Compound	Space group	Case	Theory	Remark	Highest Γ-point phonon frequency [1/cm]
BaIn2P2	P63/mmc	-	r²SCAN	without LO-TO splitting	271
Ba4CaTe5	R-3m	-	r²SCAN	without LO-TO splitting	185
Co4Zn	I4/m	-	GGA-PBEsol	without LO-TO splitting	273
Sc3Al2AgSe8	R3m	-	GGA-PBEsol	without LO-TO splitting	333
hcp Al	P63/mmc	+1.2% shear strain between [1-100] and [0001]	HSE	without LO-TO splitting	308
Hf2ZrTi3N6	C2/m	+1.6% uniaxial strain along [100]	GGA-PBEsol	without LO-TO splitting	560
delafossite YCuO2	R-3m	+1% uniaxial strain along [11-20]	GGA-PBEsol	without LO-TO splitting	675
Pd2AuIn	P4/mmm	-	GGA-PBEsol	without LO-TO splitting	187
LiBC4P4	P-43m	-	r²SCAN	without LO-TO splitting	1502
Sb2S3	Fdd2	-	GGA-PBEsol	without LO-TO splitting	296
Ga4Al2N4SbP	Cm	(100)-plane biaxial strain: -1.5%	PET-OMat-S (machine-learned potential)	without LO-TO splitting	681
Cs2SnCl2I2	I4/mmm	-	PET-OMAD-S+D3(BJ) (machine-learned potential)	without LO-TO splitting	117